With r2SCAN, we obtain for the Va_{Se}⁰ defect in Sr₁₀As₂Se₇ (Pnnm, no. 58) a change in net spin moment caused by a single vacancy of 0.00 μ_B.
With PBEsol, we obtain for a neutral C vacancy in W5Re2C7 (Amm2) a change in net spin moment caused by a single vacancy of 0.00 μ_B.